First-principles data

crystal	symmetry	case	functional	remark	result
hexagonal AgBiCa	P6₃/mmc	p-type carriers	r2SCAN + SOC	The undoped crystal's own electrons and holes change the coefficient by 10 μV/K or more up to 10²⁰ per cm³ at 300 K, up to 10²⁰ at 600 K and up to 10²⁰ at 900 K, and the second set's often at heavier doping and lower temperature too. Those values, of which some even have their sign reversed, hang on the overlap, and on giving electrons and holes the same relaxation time. r2SCAN can close a real gap. HSE06 gives these bands no gap	900 K Seebeck coefficient when doped to 1e+18 carriers per cubic centimeter -72 uV/K; 900 K Seebeck coefficient when doped to 1e+19 carriers per cubic centimeter -71 uV/K; 900 K Seebeck coefficient when doped to 1e+20 carriers per cubic centimeter -57 uV/K; 900 K Seebeck coefficient when doped to 1e+21 carriers per cubic centimeter 41 uV/K
BiInS2	R-3m	electrons	r2SCAN + SOC	The undoped crystal's own electrons and holes change the coefficient by 10 μV/K or more up to 10²¹ per cm³ at 300 K, up to 10²¹ at 600 K and up to 10²¹ at 900 K, and the second set's often at heavier doping and lower temperature too. Those values hang on the overlap, and on giving electrons and holes the same relaxation time. r2SCAN can close a real gap. HSE06 gives these bands no gap	900 K Seebeck coefficient when doped to 1e+18 carriers per cubic centimeter -5 uV/K; 900 K Seebeck coefficient when doped to 1e+19 carriers per cubic centimeter -5 uV/K; 900 K Seebeck coefficient when doped to 1e+20 carriers per cubic centimeter -5 uV/K; 900 K Seebeck coefficient when doped to 1e+21 carriers per cubic centimeter -4 uV/K
monoclinic BaPt₂S₄	P2₁/m	p-type carriers	HSE06 + SOC	-	900 K Seebeck coefficient when doped to 1e+18 carriers per cubic centimeter 764 uV/K; 900 K Seebeck coefficient when doped to 1e+19 carriers per cubic centimeter 566 uV/K; 900 K Seebeck coefficient when doped to 1e+20 carriers per cubic centimeter 367 uV/K; 900 K Seebeck coefficient when doped to 1e+21 carriers per cubic centimeter 170 uV/K
monoclinic ordered Sr₀.₂₅Ca₀.₇₅HfO₃	Pm	n-type conduction	r2SCAN + SOC	-	900 K Seebeck coefficient when doped to 1e+18 carriers per cubic centimeter -694 uV/K; 900 K Seebeck coefficient when doped to 1e+19 carriers per cubic centimeter -496 uV/K; 900 K Seebeck coefficient when doped to 1e+20 carriers per cubic centimeter -305 uV/K; 900 K Seebeck coefficient when doped to 1e+21 carriers per cubic centimeter -146 uV/K
monoclinic BaP₃	C2/m	p-type carriers	r2SCAN + SOC	The undoped crystal's own electrons and holes change the coefficient by 10 μV/K or more up to 10¹⁸ per cm³ at 600 K and up to 10¹⁹ at 900 K, and the second set's often at heavier doping and lower temperature too. Those values, of which some even have their sign reversed, hang on the gap, and on giving electrons and holes the same relaxation time. r2SCAN usually makes a gap too narrow. HSE06 gives these bands a gap of 1.16 eV	900 K Seebeck coefficient when doped to 1e+18 carriers per cubic centimeter -123 uV/K; 900 K Seebeck coefficient when doped to 1e+19 carriers per cubic centimeter 467 uV/K; 900 K Seebeck coefficient when doped to 1e+20 carriers per cubic centimeter 366 uV/K; 900 K Seebeck coefficient when doped to 1e+21 carriers per cubic centimeter 176 uV/K
nevskite (BiSe)	P3̄m1	n-type conduction	HSE06 + SOC	-	900 K Seebeck coefficient when doped to 1e+18 carriers per cubic centimeter -45 uV/K; 900 K Seebeck coefficient when doped to 1e+19 carriers per cubic centimeter -47 uV/K; 900 K Seebeck coefficient when doped to 1e+20 carriers per cubic centimeter -64 uV/K; 900 K Seebeck coefficient when doped to 1e+21 carriers per cubic centimeter -55 uV/K
orthorhombic NO₃PSr₂	Pnma	p-type carriers	HSE06 + SOC	-	900 K Seebeck coefficient when doped to 1e+18 carriers per cubic centimeter 746 uV/K; 900 K Seebeck coefficient when doped to 1e+19 carriers per cubic centimeter 548 uV/K; 900 K Seebeck coefficient when doped to 1e+20 carriers per cubic centimeter 349 uV/K; 900 K Seebeck coefficient when doped to 1e+21 carriers per cubic centimeter 155 uV/K
orthorhombic O₆Pt₃Zn	Cmmm	n-type conduction	HSE06 + SOC	-	900 K Seebeck coefficient when doped to 1e+18 carriers per cubic centimeter -350 uV/K; 900 K Seebeck coefficient when doped to 1e+19 carriers per cubic centimeter -561 uV/K; 900 K Seebeck coefficient when doped to 1e+20 carriers per cubic centimeter -374 uV/K; 900 K Seebeck coefficient when doped to 1e+21 carriers per cubic centimeter -200 uV/K
BaTa2N4	Cc	holes	r2SCAN + SOC	-	900 K Seebeck coefficient when doped to 1e+18 carriers per cubic centimeter 784 uV/K; 900 K Seebeck coefficient when doped to 1e+19 carriers per cubic centimeter 586 uV/K; 900 K Seebeck coefficient when doped to 1e+20 carriers per cubic centimeter 388 uV/K; 900 K Seebeck coefficient when doped to 1e+21 carriers per cubic centimeter 193 uV/K
cubic GeO₈Sr₆	Fm3̄m	n-type conduction	r2SCAN + SOC	-	900 K Seebeck coefficient when doped to 1e+18 carriers per cubic centimeter -521 uV/K; 900 K Seebeck coefficient when doped to 1e+19 carriers per cubic centimeter -325 uV/K; 900 K Seebeck coefficient when doped to 1e+20 carriers per cubic centimeter -146 uV/K
monoclinic Li₂SeO₄·H₂O	P2₁	n-type conduction	r2SCAN + SOC	-	900 K Seebeck coefficient when doped to 1e+18 carriers per cubic centimeter -593 uV/K; 900 K Seebeck coefficient when doped to 1e+19 carriers per cubic centimeter -396 uV/K; 900 K Seebeck coefficient when doped to 1e+20 carriers per cubic centimeter -206 uV/K; 900 K Seebeck coefficient when doped to 1e+21 carriers per cubic centimeter -59 uV/K
orthorhombic Rb₂Se₃	Cmc2₁	n-type conduction	r2SCAN + SOC	The undoped crystal's own electrons and holes change the coefficient by 10 μV/K or more up to 10¹⁸ per cm³ at 900 K, and the second set's often at heavier doping and lower temperature too. Those values hang on the gap, and on giving electrons and holes the same relaxation time. r2SCAN usually makes a gap too narrow. HSE06 gives these bands a gap of 1.55 eV	900 K Seebeck coefficient when doped to 1e+18 carriers per cubic centimeter -545 uV/K; 900 K Seebeck coefficient when doped to 1e+19 carriers per cubic centimeter -415 uV/K; 900 K Seebeck coefficient when doped to 1e+20 carriers per cubic centimeter -224 uV/K; 900 K Seebeck coefficient when doped to 1e+21 carriers per cubic centimeter -62 uV/K
hexagonal H₃NNaO₃P	P6₃	n-type conduction	HSE06 + SOC	-	900 K Seebeck coefficient when doped to 1e+18 carriers per cubic centimeter -548 uV/K; 900 K Seebeck coefficient when doped to 1e+19 carriers per cubic centimeter -352 uV/K; 900 K Seebeck coefficient when doped to 1e+20 carriers per cubic centimeter -167 uV/K
orthorhombic CdK₂Sb₂Sr	Pmc2₁	p-type carriers	HSE06 + SOC	-	900 K Seebeck coefficient when doped to 1e+18 carriers per cubic centimeter 379 uV/K; 900 K Seebeck coefficient when doped to 1e+19 carriers per cubic centimeter 391 uV/K; 900 K Seebeck coefficient when doped to 1e+20 carriers per cubic centimeter 209 uV/K; 900 K Seebeck coefficient when doped to 1e+21 carriers per cubic centimeter 66 uV/K
LaScGeO5	C2/c	holes	HSE06 + SOC	-	900 K Seebeck coefficient when doped to 1e+18 carriers per cubic centimeter 863 uV/K; 900 K Seebeck coefficient when doped to 1e+19 carriers per cubic centimeter 664 uV/K; 900 K Seebeck coefficient when doped to 1e+20 carriers per cubic centimeter 466 uV/K; 900 K Seebeck coefficient when doped to 1e+21 carriers per cubic centimeter 271 uV/K
hexagonal AuGeY	P6₃mc	p-type carriers	HSE06 + SOC	-	900 K Seebeck coefficient when doped to 1e+18 carriers per cubic centimeter -14 uV/K; 900 K Seebeck coefficient when doped to 1e+19 carriers per cubic centimeter -13 uV/K; 900 K Seebeck coefficient when doped to 1e+20 carriers per cubic centimeter 0 uV/K